Q: What does rev-vdW-DF2 give for a 2D sheet of tungsten selenide (WSe2)?
A: The work function φ is 4.5 eV.

Q: What does rSCAN give for a 2D sheet of nickel oxide (NiO) (lattice parameters set to CuO values)?
A: The work function φ is 4.9 eV.

Task: estimate the DFT (PBEsol) result for a 2D sheet of TiReS2Se2 (remark: doubtful).
Answer: work function φ 5.7 eV

Task: estimate the DFT-LDA result for a 2D sheet of tantalum molybdenum selenide (TaMoSe4).
Answer: work function φ 5.7 eV

Q: What does DFT (PBE) give for a 2D sheet of TiSnSSe3 (uniaxial Δa/a0 = +1%, with a the shortest lattice vector)?
A: The work function φ is 5.7 eV.

Q: What does DFT (PBEsol) give for a 2D sheet of cobalt chloride (CoCl2) (uniaxial Δa/a0 = +1.5%, with a the shortest lattice vector)?
A: The work function φ is 6.0 eV.

Q: What does SCAN give for a 2D sheet of molybdenum rhenium selenide (MoReSe4)?
A: The work function φ is 4.5 eV.

Q: What does DFT (PBEsol) give for a 2D sheet of Cr3CoS4Br4 (uniaxial Δa/a0 = +2.4%, with a the shortest lattice vector)?
A: The work function φ is 5.8 eV.

Task: estimate the WC result for a 2D sheet of FeZrPTe2 (remark: doubtful).
Answer: work function φ 4.8 eV

Q: What does PBE+SOC give for a sheet of WMoS4 (+0.5% uniaxial strain in its plane, at right angles to a shortest lattice vector)?
A: The work function φ is 5.7 eV.

Task: estimate the DFT (PBEsol) result for a 2D sheet of ordered GeS0.5Se1.5 (remark: doubtful).
Answer: work function φ 5.5 eV

Task: estimate the DFT (PBEsol) result for a 2D sheet of ordered NbS1.5Se0.5 (isotropic in-plane strain of +1.2%) (remark: doubtful).
Answer: work function φ 6.0 eV

Q: What does PW91 give for a 2D sheet of TiZrPTe2 (in-plane uniaxial ε = +1.2%, ⊥ shortest lattice translation)?
A: The work function φ is 5.1 eV.

Q: What does DFT (PBEsol) give for a 2D sheet of iron chloride (FeCl2)?
A: The work function φ is 5.3 eV.

Q: What does WC give for a sheet of LuNbS6 (+3% uniaxial strain in its plane, at right angles to a shortest lattice vector)?
A: The work function φ is 5.9 eV.

Task: estimate the DFT (PBE) result for a sheet of HfTiSe2Te2 (-1.2% uniaxial strain in its plane, at right angles to a shortest lattice vector).
Answer: work function φ 4.9 eV

Q: What does WC give for a 2D sheet of tantalum selenide (TaSe2) (+2% in-plane uniaxial strain perpendicular to the shortest lattice vector, other dimensions fixed)?
A: The work function φ is 5.5 eV.

Task: estimate the DFT (PBEsol) result for a 2D sheet of GeSSe (isotropic in-plane strain of -0.8%) (remark: doubtful).
Answer: work function φ 5.4 eV

Q: What does DFT (PBE) give for a 2D sheet of HfPtS2Te2 (uniaxial Δa/a0 = -0.75%, with a the shortest lattice vector)?
A: The work function φ is 4.6 eV.

Q: What does DFT (PBE) give for a 2D sheet of vanadium tin sulfide (VSn2S6) (remark: doubtful)?
A: The work function φ is 5.9 eV.

Task: estimate the DFT (r2SCAN) result for a 2D sheet of SnSeTe (remark: doubtful).
Answer: work function φ 5.6 eV

Task: estimate the DFT-LDA result for a sheet of NbS2 (-3% uniaxial strain in its plane, at right angles to a shortest lattice vector).
Answer: work function φ 6.3 eV

Q: What does hybrid DFT (HSE06) give for a sheet of TiSe2 (remark: doubtful: this k-mesh is coarse for a metal)?
A: The work function φ is 5.2 eV.

Q: What does DFT (r2SCAN) give for a 2D sheet of TeMoO6 (lattice parameters set to WMoO6 values) (remark: doubtful)?
A: The work function φ is 9.9 eV.